First-principles data

formula, case, theory, remark, charge transition level ε(+1/-1) below the CBM using the lowest-energy site of each charge state (-1 state restricted to the hydride) [eV], "depth of the thermodynamic transition level ε(+1/-1) below the CBM, using the most stable site for each charge [eV]"
interstitial H in amorphous InGaZnO₄ (cooling rate of 3 × 10¹² K/s), 168-atom sample no. 1, DD-PBE0, a learned potential made the glass; not checked against measurements, -0.54, -0.27